B1WC gives TlAuI2 (space group C2/m) a calculated electronic band gap of 2.2 eV.
DFT-r2SCAN gives anatase-type TaNO (-4.5% biaxial strain in the (001) plane) a calculated electronic band gap of 2.4 eV. When unstrained TaNO (P21/c) is measured, the band gap is 2.5 eV.
DD-RSH-CAM predicts that GeBrI (space group C2/m) has a calculated electronic band gap of 3.0 eV.
DFT (LDA) gives Zn4Al (space group C2/m) a calculated electronic band gap of 0.0 eV.
DFT-PBEsol predicts that GeSi3 (space group P-4m2) (+4.5% shear strain between [100] and [001]) has a calculated electronic band gap of 0.0 eV.
HSEsol gives Mg2Pd3In (space group R-3m) a calculated electronic band gap of 0.0 eV.
HISS gives iridium pernitride (space group P21/c) a calculated electronic band gap of 1.6 eV.
evGW@r²SCAN gives In4AlN5 (space group I-4m2) a calculated electronic band gap of 0.7 eV.